Relaxed structures from a DFT study of B on Al's site next to S on N's site in AlN (P63mc)

They can include metastable forms, forms that only their symmetry keeps from distorting, and reference structures, such as a clean host or a free molecule. Many lattices were held, and may come from another functional. Learned potentials proposed many of the starting structures, and made any amorphous part.

A supercell with the defect (35 Al, 1 B, 35 N and 1 S atoms, charge +1), relaxed in r2SCAN:
72
Lattice="-7.7678 -2.6908 -4.9789 7.7678 2.6908 -4.9789 4.6607 -8.0725 4.9789" pbc="T T T"
N -1.529 -0.884 -8.14
N 1.539 -0.9 -8.049
Al -0.032 -1.76 -7.435
N -1.543 -4.525 -5.572
N 1.523 -4.453 -5.556
N 4.648 -4.477 -5.557
N 3.073 -1.796 -5.569
N 4.687 0.909 -5.61
S -2.954 -1.71 -5.549
N -0.116 -1.648 -5.473
Al 1.555 -6.265 -4.971
Al 4.618 -6.276 -4.978
Al 3.09 -3.584 -4.966
Al -0.039 -3.547 -4.963
Al 1.555 -0.865 -4.957
Al 4.655 -0.913 -5.044
Al 6.25 1.812 -5.038
Al -3.106 -3.826 -4.886
B -1.286 -0.743 -4.848
N -1.485 -0.858 -3.257
N -4.665 -6.283 -3.076
N -1.552 -6.28 -3.079
N 1.576 -6.299 -3.053
N 4.647 -6.291 -3.069
N 0.002 -3.59 -3.076
N 3.103 -3.593 -3.07
N 6.209 -3.588 -3.076
N 1.579 -0.884 -3.069
N 4.659 -0.921 -3.142
N 7.761 -0.868 -3.052
N 7.751 -6.26 -3.042
N -3.107 -3.615 -3.037
Al 4.67 0.898 -2.811
Al -3.077 -1.778 -2.562
Al -3.108 -7.169 -2.48
Al 0 -7.179 -2.498
Al 3.12 -7.22 -2.456
Al 6.199 -7.184 -2.474
Al -4.689 -4.499 -2.473
Al -1.531 -4.498 -2.47
Al 1.556 -4.497 -2.483
Al 4.654 -4.493 -2.489
Al 7.767 -4.456 -2.471
Al 0.027 -1.792 -2.528
Al 3.114 -1.801 -2.496
Al 6.209 -1.793 -2.499
Al 9.312 -1.786 -2.479
N -1.586 -9.865 -0.584
N 6.227 -7.17 -0.594
N -0.03 -7.147 -0.594
N -1.544 -4.478 -0.588
N 1.555 -4.536 -0.581
N 4.655 -4.51 -0.586
N 7.78 -4.471 -0.589
N 10.861 -4.477 -0.636
N 0.011 -1.8 -0.632
N 3.092 -1.833 -0.586
N 3.174 -7.351 -0.495
Al 7.77 -6.262 -0.061
Al 1.567 -6.337 0.016
Al 4.689 -6.294 0.02
Al -1.576 -6.25 0.007
Al 0.009 -3.588 0.007
Al 3.09 -3.635 0.006
Al 6.225 -3.623 0.004
Al 1.546 -0.905 0.003
Al -0.2 -8.849 0.09
N 7.756 -6.267 1.841
N 1.551 -6.274 1.901
N 4.68 -6.264 1.906
Al 3.12 -7.154 2.447
Al 6.223 -7.167 2.488

A supercell with the defect (35 Al, 1 B, 35 N and 1 S atoms, charge +1), relaxed in HSE06:
72
Lattice="-7.7678 -2.6908 -4.9789 7.7678 2.6908 -4.9789 4.6607 -8.0725 4.9789" pbc="T T T"
N -1.529 -0.884 -8.141
N 1.538 -0.901 -8.048
Al -0.033 -1.759 -7.434
N -1.543 -4.526 -5.572
N 1.522 -4.452 -5.555
N 4.648 -4.477 -5.556
N 3.072 -1.795 -5.568
N 4.688 0.909 -5.611
S -2.945 -1.705 -5.545
N -0.121 -1.645 -5.471
Al 1.555 -6.265 -4.972
Al 4.618 -6.276 -4.979
Al 3.089 -3.584 -4.966
Al -0.04 -3.546 -4.963
Al 1.553 -0.865 -4.957
Al 4.654 -0.912 -5.045
Al 6.25 1.813 -5.039
Al -3.105 -3.828 -4.885
B -1.29 -0.746 -4.85
N -1.485 -0.859 -3.264
N -4.665 -6.283 -3.076
N -1.552 -6.28 -3.078
N 1.577 -6.299 -3.052
N 4.646 -6.291 -3.068
N 0.003 -3.59 -3.076
N 3.103 -3.593 -3.07
N 6.209 -3.588 -3.076
N 1.579 -0.884 -3.069
N 4.659 -0.92 -3.141
N 7.761 -0.867 -3.051
N 7.751 -6.26 -3.042
N -3.107 -3.615 -3.037
Al 4.671 0.898 -2.812
Al -3.076 -1.777 -2.563
Al -3.108 -7.169 -2.48
Al 0.001 -7.179 -2.499
Al 3.12 -7.222 -2.454
Al 6.199 -7.184 -2.474
Al -4.69 -4.499 -2.473
Al -1.53 -4.498 -2.47
Al 1.556 -4.497 -2.483
Al 4.654 -4.493 -2.489
Al 7.767 -4.456 -2.471
Al 0.026 -1.791 -2.53
Al 3.114 -1.801 -2.497
Al 6.209 -1.793 -2.499
Al 9.312 -1.786 -2.479
N -1.585 -9.865 -0.583
N 6.227 -7.17 -0.594
N -0.03 -7.146 -0.594
N -1.545 -4.477 -0.588
N 1.555 -4.537 -0.58
N 4.654 -4.511 -0.586
N 7.781 -4.471 -0.589
N 10.861 -4.477 -0.637
N 0.011 -1.799 -0.633
N 3.092 -1.832 -0.586
N 3.174 -7.357 -0.492
Al 7.77 -6.262 -0.062
Al 1.567 -6.339 0.016
Al 4.688 -6.296 0.02
Al -1.577 -6.249 0.007
Al 0.009 -3.587 0.007
Al 3.09 -3.635 0.006
Al 6.225 -3.624 0.004
Al 1.546 -0.905 0.003
Al -0.2 -8.848 0.091
N 7.756 -6.268 1.841
N 1.551 -6.274 1.901
N 4.68 -6.264 1.906
Al 3.12 -7.155 2.445
Al 6.224 -7.167 2.488

A supercell with the defect (35 Al, 1 B, 35 N and 1 S atoms, charge +1), relaxed in PBEsol:
72
Lattice="-7.7678 -2.6908 -4.9789 7.7678 2.6908 -4.9789 4.6607 -8.0725 4.9789" pbc="T T T"
N -1.527 -0.883 -8.139
N 1.538 -0.901 -8.048
Al -0.032 -1.76 -7.429
N -1.542 -4.525 -5.574
N 1.522 -4.451 -5.555
N 4.648 -4.478 -5.556
N 3.07 -1.796 -5.568
N 4.689 0.909 -5.61
S -2.94 -1.702 -5.545
N -0.125 -1.645 -5.47
Al 1.556 -6.263 -4.97
Al 4.618 -6.276 -4.978
Al 3.09 -3.584 -4.966
Al -0.04 -3.543 -4.966
Al 1.552 -0.867 -4.957
Al 4.653 -0.912 -5.047
Al 6.251 1.813 -5.038
Al -3.106 -3.826 -4.885
B -1.293 -0.748 -4.851
N -1.487 -0.859 -3.267
N -4.664 -6.283 -3.076
N -1.552 -6.279 -3.078
N 1.578 -6.299 -3.051
N 4.646 -6.291 -3.068
N 0.003 -3.59 -3.077
N 3.103 -3.593 -3.069
N 6.209 -3.588 -3.076
N 1.578 -0.884 -3.068
N 4.658 -0.923 -3.142
N 7.753 -6.261 -3.039
N -3.107 -3.613 -3.033
N 7.762 -0.866 -3.05
Al 4.67 0.897 -2.813
Al -3.072 -1.775 -2.564
Al -3.108 -7.168 -2.48
Al 0.001 -7.179 -2.5
Al 3.12 -7.221 -2.45
Al 6.199 -7.185 -2.475
Al -4.69 -4.498 -2.474
Al -1.53 -4.498 -2.47
Al 1.555 -4.496 -2.483
Al 4.655 -4.493 -2.49
Al 7.768 -4.455 -2.471
Al 0.024 -1.791 -2.53
Al 3.114 -1.801 -2.497
Al 6.209 -1.792 -2.5
Al 9.313 -1.787 -2.48
N -1.585 -9.867 -0.583
N 6.226 -7.171 -0.594
N -0.028 -7.145 -0.596
N -1.543 -4.477 -0.586
N 1.554 -4.537 -0.58
N 4.654 -4.511 -0.587
N 7.782 -4.47 -0.588
N 10.86 -4.477 -0.638
N 0.011 -1.801 -0.634
N 3.09 -1.831 -0.587
N 3.172 -7.36 -0.491
Al 7.771 -6.263 -0.064
Al 1.57 -6.34 0.013
Al 4.686 -6.296 0.019
Al -1.575 -6.25 0.007
Al 0.01 -3.587 0.008
Al 3.09 -3.635 0.005
Al 6.224 -3.624 0.004
Al 1.545 -0.905 0.003
Al -0.199 -8.849 0.09
N 7.754 -6.267 1.841
N 1.551 -6.273 1.9
N 4.679 -6.264 1.906
Al 3.119 -7.157 2.445
Al 6.223 -7.167 2.488

A supercell with the defect (35 Al, 1 B, 35 N and 1 S atoms, charge +1), relaxed in RPBE:
72
Lattice="-7.7678 -2.6908 -4.9789 7.7678 2.6908 -4.9789 4.6607 -8.0725 4.9789" pbc="T T T"
N -1.526 -0.882 -8.138
N 1.538 -0.901 -8.048
Al -0.031 -1.76 -7.43
N -1.542 -4.524 -5.574
N 1.522 -4.452 -5.555
N 4.648 -4.478 -5.556
N 3.07 -1.796 -5.568
N 4.688 0.909 -5.61
S -2.944 -1.704 -5.546
N -0.123 -1.648 -5.472
Al 1.556 -6.263 -4.97
Al 4.618 -6.276 -4.978
Al 3.09 -3.584 -4.966
Al -0.039 -3.543 -4.966
Al 1.551 -0.867 -4.958
Al 4.653 -0.912 -5.047
Al 6.251 1.813 -5.038
Al -3.106 -3.826 -4.885
B -1.296 -0.749 -4.852
N -1.488 -0.86 -3.263
N -4.664 -6.283 -3.076
N -1.552 -6.279 -3.078
N 1.578 -6.298 -3.052
N 4.646 -6.291 -3.068
N 0.003 -3.59 -3.077
N 3.103 -3.593 -3.069
N 6.209 -3.588 -3.075
N 1.578 -0.884 -3.068
N 4.658 -0.923 -3.14
N 7.753 -6.261 -3.039
N -3.107 -3.612 -3.033
N 7.762 -0.866 -3.05
Al 4.67 0.897 -2.813
Al -3.073 -1.775 -2.564
Al -3.107 -7.168 -2.481
Al 0.001 -7.179 -2.5
Al 3.119 -7.22 -2.451
Al 6.199 -7.185 -2.475
Al -4.69 -4.498 -2.474
Al -1.53 -4.497 -2.47
Al 1.555 -4.496 -2.484
Al 4.655 -4.493 -2.49
Al 7.768 -4.455 -2.471
Al 0.024 -1.791 -2.53
Al 3.114 -1.801 -2.497
Al 6.209 -1.792 -2.5
Al 9.313 -1.787 -2.48
N -1.585 -9.867 -0.584
N 6.226 -7.171 -0.593
N -0.027 -7.145 -0.596
N -1.543 -4.477 -0.586
N 1.554 -4.537 -0.58
N 4.654 -4.511 -0.587
N 7.782 -4.47 -0.587
N 10.86 -4.477 -0.637
N 0.011 -1.801 -0.633
N 3.09 -1.83 -0.587
N 3.171 -7.357 -0.493
Al 7.771 -6.263 -0.063
Al -1.575 -6.25 0.007
Al 1.57 -6.339 0.013
Al 4.686 -6.296 0.019
Al 0.01 -3.587 0.008
Al 3.09 -3.634 0.005
Al 6.224 -3.623 0.003
Al 1.545 -0.905 0.003
Al -0.198 -8.849 0.09
N 7.754 -6.267 1.843
N 1.551 -6.273 1.9
N 4.679 -6.264 1.907
Al 3.119 -7.156 2.445
Al 6.223 -7.167 2.487
